Calculated properties

ZnAl2O4, two-dimensional structure; PBEsol; electron affinity χ 3.0 eV